Simulation summary

Compound, Space group, System, Functional, Remark, Result
Rh4BiP3S4, R3, P1 order with 50% unlike pairs, PBEsol, -, energy relative to the R3 ordering -0.003 meV atom⁻¹
Zr4S5Se2Te, P3m1, at 8 GPa, rVV10, "doubtful: the average over energy may be far from the value at the Fermi level itself, and can even change the other way", electronic density of states near the Fermi level (within about 0.4 eV) 0.439 states/eV per atom
Ni2CaAs2, "P4/nmm, no. 129", -, r2SCAN, -, volume per atom 16.2 Å3/atom
Cu4AuCa2As3, "P-4m2, no. 115", "(001) biaxial strain, ε = +2.4%", r2SCAN, -, lattice parameter a 4.246 angstrom; unit-cell parameter c 10.05 angstrom; calculated density 6.930 g/cm³; average distance from each atom to its closest neighbor 2.577 angstrom; min. Cu–1NN distance 2.327 angstrom; longest center-to-vertex distance in the Cu coordination polyhedron 2.523 angstrom
O1-NiO2, P-3m1, +3% uniaxial strain along [0001], HSE06+D3, -, electron effective mass 0.89 m_0
In4Ga2P5As, P3m1, +4.5% uniaxial strain along [1-100], TM, doubtful: the gap is so narrow that the bands may be crossed or inverted, calculated energy gap 0.12 eV
Al4NiCoRu2, "I-4m2, no. 119", -, SevenNet-0 (machine-learned potential), -, formation energy per atom -0.70 eV per atom
VTe3, "Cmcm, no. 63", under 1 GPa, PBEsol+DMFT, -, calculated energy gap 0.00 eV
Sn2PdSc, "P4/nmm, no. 129", -, r2SCAN, -, electronic density of states near the Fermi level (within about 0.2 eV) 0.516 states/eV per atom
Sc2Y2Ge2N, "I4/mmm, no. 139", -, PET-OMAD-S (machine-learned potential), -, volume per atom 19.4 Å3/atom
AlNiBa2, "R3m, no. 160", -, r2SCAN, -, volume per atom 37.1 Å3/atom
W2ZrO8, "P-3m1, no. 164", -, r²SCAN+rVV10, doubtful: it includes the strain energy of another functional's geometry, formation energy per atom -2.65 eV per atom
YbSb2O4I, P4/mmm, -, HSE06, 4f levels left out, calculated energy gap 0.00 eV
ordered LiIn0.5Ga0.5S2, "I-42m, no. 121", -, r2SCAN, -, volume per atom 21.1 Å3/atom
ZnSn2CaO4, "Imm2, no. 44", -, AK13, -, reciprocal of the direction-averaged inverse hole effective mass 0.912 m_0
Co5WCr2, "Cmmm, no. 65", -, AM05, -, formation energy per atom 0.06 eV per atom